HSE06 run on Si dangling bond (backed by three C) with added S near the interface of nitrided SiO2 on the polar faces of 4H-SiC, 0.7 Å into 4H-SiC from interface 1, Si face (0001) of 4H-SiC against nitrided SiO₂ (remark: one site in one model; its depth differs with its charge) finished: net spin magnetic moment in charge state -1 = 0.00 μB, d(S–Si), shortest bond of the S atom, q = -1 = 2.000 angstrom, intrinsic atomic orbital charge, S atom, q = -1 = -0.68 e
HSE06 run on near-interface O interstitial in SiO₂/Si(110), 0.9 Å into the amorphous SiO2 from interface 2, bonded to 2 Si at charge 0 (remark: one site in one model; the defect moves or rebonds away from this site) finished: net spin magnetic moment in charge state 0 = 0.00 μB, d(O–Si), shortest bond of the O atom, q = 0 = 1.620 angstrom, intrinsic atomic orbital charge, O atom, q = 0 = -0.90 e
HSE06 run on Si vacancy near the SiO₂/relaxed Si₀.₇₅Ge₀.₂₅(001) interface, 7.9 Å from interface 1 on the Si₀.₇₅Ge₀.₂₅ side, at a site with 1 Ge and 3 Si nearest neighbours (remark: one site in one model) finished: net spin magnetic moment in charge state -2 = 0.00 μB, smallest Si-Si interatomic distance across the vacant site (charge state -2) = 2.60 angstrom